First-principles data

crystal; space group; case; theory; remark; result; experiment
SnZnTe2; Pm; silver incorporated on the tin sublattice (Ag_Sn), 25% Ag; mBJ; -; "calculated maximum gap around the Fermi energy 0.344 eV; calculated energy gap between occupied and unoccupied states 0.000 eV"; -
Bi5SbTe9; Cm; ultrathin sheet, 1 layer; r2SCAN+D3(BJ); -; ionisation energy 5.4 eV; -
CsLiTeO4; I-4; Ta substituting for Te, 1 in 4; DFT-PBEsol; doubtful; "total spin magnetic moment of the cell 0.000 μ_B; largest local spin magnetic moment μ_spin 0.000 μ_B"; -
Ni2AuIn2; P3m1; (11-20) surface, 8.6 Å film; DFT (r2SCAN); doubtful: it includes the strain energy of another functional's geometry; surface energy per unit area 1.1 J/m^2; -
ZrTiSi2; Pmc21; Nb substituting for Zr (site 2 of 2), 25% Nb; DFT-PBE; -; electronic density of states near the Fermi level (within about 0.4 eV) 0.404 states/eV per atom; -
In3AlO6; R3; neutral indium vacancy (V_In) (site 1 of 3), 40-atom cell, from the pure elements; optB88-vdW; doubtful: it includes the strain energy of another functional's geometry; formation energy E_f 8.2 eV; -
Ge2SiC; R3m; (11-20) surface, 7.1 Å film; DFT (LDA); -; electronic density of states near the Fermi level (within about 0.2 eV) 0.252 states/eV per atom; -
FeCoB; Fmmm; neutral cobalt on the iron site (Co_Fe), 36-atom cell; DFT-PBEsol; -; "average nearest-neighbor outward relaxation at the defect site -0.003 angstrom; maximum host-atom displacement 0.022 angstrom"; -
LiAgSe; P2_1; -; PET-OMat-S (machine-learned potential); without LO-TO splitting; ω_max(Γ) 321 cm-1; -
alpha-MoCl3; C2/m; neutral Mo interstitial, 32-atom cell; rVV10; -; "total spin magnetic moment of the cell 0.000 μ_B; largest local spin magnetic moment μ_spin 1.242 μ_B"; -
Ge9Si; R3m; In substituting for Ge (site 4 of 9), 1 in 36; DFT-PBEsol; doubtful: it includes the strain energy of another functional's geometry; substitutional energy 0.8 eV; -
YCo3Ni2; Cmmm; -; revPBE; doubtful: it includes the strain energy of another functional's geometry; YNi5–YCo5 mixing energy (P6/mmm endmembers as reference) 29.46 meV/atom; -
Rb2AgInCl6 double perovskite; -; -; PET-OMat-S (machine-learned potential); -; atomic volume 29 A^3/atom; -
cubic VC; -; -; DFT-PBEsol; -; "a 4.119 angstrom; ρ 5.981 g/cm^3; nearest-neighbor distance averaged over all atoms 2.060 angstrom; shortest interatomic distance 2.060 angstrom"; a = 4.15 Å (NaCl type), density 5.65 g/cm³ (NaCl type)
InAlN2(11-20) slab; R3m; 10.0 Å film; DFT-PBE; -; surface energy per unit area 1.3 J/m^2; -
ZnAl2O4; I41/amd; Sn substituting for Al, 1 in 8; DFT-PBEsol; doubtful; substitutional energy 6.3 eV; -
tetragonal BaO2; I4/mmm; (001) surface, 3.5 Å film; DFT (LDA); -; E_vac − E_CBM 2.1 eV; -
AgCuNiSn; Pmn2_1; -; DFT-PBE; -; atomic volume 15 A^3/atom; -
K6Cl5Br(110) slab; P2/m; 3.9 Å film; PBE+D3; -; E_vac − E_CBM 1.8 eV; -
Al2O3; R-3; neutral oxygen self-interstitial (O_i), 40-atom cell, O-rich; r2SCAN+rVV10; doubtful: it includes the strain energy of another functional's geometry; formation energy E_f 3.1 eV; -
Ge4STeSe2; Pm; -; rVV10; -; "ρ 4.917 g/cm^3; nearest-neighbor distance averaged over all atoms 2.587 angstrom; a 4.572 angstrom; b lattice parameter 3.973 angstrom; c 11.31 angstrom; conventional unit-cell parameter β 90.77 degrees"; -
AlBNAs(11-20) slab; R3m; 4.9 Å film; DFT (LDA); doubtful: it includes the strain energy of another functional's geometry; surface energy per unit area 1.6 J/m^2; -
TaNbC2(11-20) slab; P-6m2; 9.1 Å film; RPBE; -; electronic density of states near the Fermi level (within about 0.2 eV) 0.555 states/eV per atom; -
InTiF4; P-43m; -; mBJ; -; calculated energy gap between occupied and unoccupied states 0.000 eV; -